With BEEF-vdW, we obtain for Ga substituting for B in Sr2Pt6BSb (R-3m) (1 in 4) (remark: doubtful: it includes the strain energy of another functional's geometry) a substitutional energy of 1.10 eV.

With r²SCAN+SOC, we obtain for a neutral Sn vacancy (site 3 of 3) in Sr₂Mg₃GaSn₄ (No. 115) (30-atom cell, from the pure elements) (remark: doubtful: it includes the strain energy of another functional's geometry) an E_f of 1.53 eV.

With r2SCAN meta-GGA, we obtain for substitutional W on the Ti site (site 2 of 3) in Ti₄Mo₃Al₉ (No. 123) (1 in 8) an electronic DOS in a window of about ±0.4 eV centered on the Fermi energy of 0.556 states/eV per atom.

With HSE06 hybrid DFT, we obtain for substitutional Cs on the K site in orthorhombic KNbO₃ (16.7% Cs) a cell parameter a of 3.946 Å, a b of 5.797 Å, a c-axis length of 5.848 Å, an average distance from the impurity site to the 12 nearest atoms of 2.919 Å and a lattice volume change on a per-atom basis of 3.033 %.

With r2SCAN meta-GGA, we obtain for BaRu₂O₆ (No. 55) a cell parameter a of 6.054 Å, a b of 10.14 Å, a c-axis length of 3.764 Å, a mass per unit volume of 6.261 g cm⁻³, a mean NN distance of 1.997 Å and a minimum interatomic distance of 1.882 Å.

Calculations on the (11-20) surface of AgAuAl2O4 (P-6m2) (5.8 Å film) with r2SCAN meta-GGA yield a CBM depth below vacuum of 3.70 eV.

With HSE06 hybrid DFT, we obtain for the (100) surface of AcHO2 (P21) (8.5 Å film) a slab thickness d between the centres of the outermost atoms of 8.350 Å and a minimum interatomic distance of 0.959 Å.

With r²SCAN+SOC, we obtain for the (101̄0) surface plane of hexagonal ScRuSi (11.9 Å film) an electronic DOS in a window of about ±0.2 eV centered on the Fermi energy of 0.448 states/eV per atom.

Calculations on the (11-20) surface of Ru2CoCu (P-6m2) (5.2 Å film) with HSEsol yield a calculated bandgap energy of 0.00 eV.

With DFT (PBEsol), we obtain for the (110) surface of In2AsSb (Pmc21) (7.7 Å film) a surface energy σ of 0.41 J m-2.

Calculations on the (101̄0) surface plane of V₂Mo₃Cr₄ (No. 164) (7.3 Å film) with r2SCAN meta-GGA yield a mean NN distance of 2.406 Å, a slab thickness d between the centres of the outermost atoms of 5.962 Å and a minimum interatomic distance of 2.267 Å.

With SOGGA, we obtain for substitutional Pb on the In site in WIr₂In (No. 123) (1 in 8) a substitutional energy of 1.59 eV.

With DFT (PBEsol), we obtain for the (110) surface plane of NbRu₃Co₂Al₄ (No. 99) (4.2 Å film) a surface energy σ of 2.41 J m-2.

With HISS, we obtain for the (11-20) surface of CaZnAsH (R-3m) (6.1 Å film) (remark: doubtful: it includes the strain energy of another functional's geometry) a surface energy σ of 0.74 J m-2.

With DFT (PBEsol), we obtain for substitutional Y on the Au site in Nb₃Au₂ (No. 139) (1 in 10) an electronic DOS in a window of about ±0.4 eV centered on the Fermi energy of 0.710 states/eV per atom.

Calculations on the (100) surface plane of Y₄SiSe₃ (No. 139) (5.7 Å film) with r2SCAN meta-GGA yield a surface energy σ of 0.66 J m-2.